Calculated properties

Task: estimate the DFT-r2SCAN result for Si: silicon with 2 C added and 4 Si removed, in charge state −2, structure 126a18.
Answer: energy from the start -0.84 eV